Simulation summary

With r2SCAN+D4, we obtain for the (100) surface of MgCu2Zn4 (I4/mmm) (9.5 Å film) (remark: doubtful) a near-Fermi-level density of states (DOS, window half-width ≈ 0.2 eV) of 0.234 states/eV per atom. With optB88-vdW, we obtain for a neutral Hf-on-Ge antisite in Hf2NbGe (P4/mmm) (32-atom cell, from the pure elements) (remark: doubtful: it includes the strain energy of another functional's geometry) a defect formation energy of 1.93 eV. With PET-OMat-S (machine-learned potential), we obtain for oP10-FeB<sub>4</sub> (001) (4.5 Å slab) a surface formation energy of 2.54 J/m². Calculations on neutral Vac<sub>Ca</sub> in Ca<sub>2</sub>Rh (I4/mcm) (supercell of 24 atoms) with DFT-HSE06 yield a near-Fermi-level density of states (DOS, window half-width ≈ 0.4 eV) of 0.450 states/eV per atom. Calculations on Sn<sub>Ir</sub> in Ba<sub>2</sub>IrO<sub>4</sub> (I4/mmm) (1 in every 5 substituted) with SOGGA (remark: doubtful: it includes the strain energy of another functional's geometry) yield a substitution energy E<sub>sub</sub> of -3.37 eV. Calculations on a vanadium atom occupying a calcium lattice site in CaWO<sub>4</sub> (I4<sub>1</sub>/a) (1 in every 8 substituted) with DFT-PBEsol yield a net magnetic moment of the simulation cell (spin only) of 3 μ_B and a largest atomic spin magnetic moment of 2.116 μ_B. Calculations on a 2D slab of ZrTeS<sub>4</sub> with DFT-HSE06 yield an IP of 6.45 eV. Calculations on Au<sub>Zn</sub> (site 2 of 5) in Ca<sub>2</sub>Zn<sub>7</sub>Ga (P-4m2) (14.3% Au doping) with MGGAC yield a near-Fermi-level density of states (DOS, window half-width ≈ 0.4 eV) of 0.396 states/eV per atom. With r2SCAN+rVV10, we obtain for AuCoF<sub>6</sub> (P-1) a directionally averaged hole effective mass (harmonic mean) of 2.833 m_e and a largest atomic spin magnetic moment of 3.031 μ_B. Calculations on Cl<sub>O</sub> in Ba<sub>3</sub>NiN<sub>2</sub>O (P4/mmm) (1 in every 4 substituted) with PBEsol+DMFT yield a max. long-lived d moment (PM state) of 0.580 μ_B and a largest instantaneous d-electron local moment of 1.106 μ_B. Calculations on a neutral Te vacancy (site 2 of 4) in a sheet of Sb6SeTe8 (30-atom cell) with DFT-r2SCAN yield an IP of 4.96 eV. With DFT-r2SCAN, we obtain for the (010) surface of Ni7Zn3 (C2/m) (5.4 Å film) a near-Fermi-level density of states (DOS, window half-width ≈ 0.2 eV) of 0.784 states/eV per atom, a spin polarization around the Fermi energy of -53.21 % and a largest atomic spin magnetic moment of 0.889 μ_B. Calculations on neutral Li<sub>Ge</sub> in Li<sub>2</sub>CoGeS<sub>4</sub> (Pc) (supercell of 32 atoms) with DFT-HSE06 yield a theoretical highest occupied to lowest unoccupied eigenvalue gap of 0.691 eV, a net magnetic moment of the simulation cell (spin only) of 15 μ_B and a largest atomic spin magnetic moment of 2.745 μ_B. With optPBE-vdW, we obtain for a neutral Al vacancy in Ir7Al (Fm-3m) (32-atom cell) (remark: doubtful) a near-Fermi-level density of states (DOS, window half-width ≈ 0.4 eV) of 0.875 states/eV per atom. With HISS+SOC, we obtain for Pb<sub>2</sub>SSe (110) (I4<sub>1</sub>/amd) (6.4 Å slab) (remark: doubtful) a work function φ of 4.93 eV. With PET-OMat-S (machine-learned potential), we obtain for CsRbK<sub>2</sub>Ca<sub>4</sub>Sb<sub>4</sub> (I4mm) a volume per atom of 41.3 A^3/atom.